{"formula": "tetragonal In4Mg5", "sg": "No. 139", "xc": "r²SCAN", "resistivity–mean free path product along the worst axis [×10⁻¹⁶ Ω m²]": 11.1}
{"formula": "tetragonal Co4Ge4Sn2Y", "sg": "No. 121", "xc": "r²SCAN", "resistivity–mean free path product along the worst axis [×10⁻¹⁶ Ω m²]": 41.2}
{"formula": "tetragonal Au2Dy2In", "sg": "No. 127", "xc": "r²SCAN", "resistivity–mean free path product along the worst axis [×10⁻¹⁶ Ω m²]": 27.8}
{"formula": "InZr5S8", "sg": "Cm", "xc": "r²SCAN", "resistivity–mean free path product along the worst axis [×10⁻¹⁶ Ω m²]": 104}